Simulation summary

Within PET-OMat-S (machine-learned potential), CaLaAuGa (F-43m, no. 216) is found to have a bulk elastic modulus of 52 GPa.

Cd3Hg3Se2TeS3 (Cm, no. 8) was studied in Stillinger-Weber (force field), where its bulk elastic modulus equals 57 GPa.

SnCdSeTe (Pmc2_1, no. 26) was studied in r2SCAN+rVV10, where its bulk elastic modulus equals 35 GPa.

Within PET-OMAD-S (machine-learned potential), Pb2Sn2S3Se (R-3m) is found to have a bulk elastic modulus of 53 GPa.